First-principles data

GGA-PBE predicts that CdRhGe3 (space group I4mm) (remark: doubtful: it includes the strain energy of another functional's geometry) has an E<sub>form</sub> of -0.03 eV/atom.